Calculated properties

Q: What does DD-RSH-CAM give for Co on the Mo site (Co(Mo)) in 2H-MoTe2 in P6_3/mmc (remark: this charge state isn't settled)?
A: The distance from the Co atom to its nearest neighbour, Te (charge +1) is 2.71 Å, the displacement of the Co atom from the lattice site (charge +1) is 0.13 Å, the distance from the Co atom to its nearest neighbour, Te (charge 0) is 2.71 Å, the displacement of the Co atom from the lattice site (charge 0) is 0.09 Å, the distance from the Co atom to its nearest neighbour, Te (charge -1) is 2.69 Å and the displacement of the Co atom from the lattice site (charge -1) is 0.03 Å.